- wurtzite copper monochloride (space group P6<sub>3</sub>mc), (10-10) slab, 12.9 Å thin film: PET-OMAD-S (machine-learned potential) surface energy -0.10 J/m²
- TaWMo<sub>2</sub> (space group Cmm2), (010) slab, 4.6 Å thin film: EAM (force field) surface energy 2.21 J/m²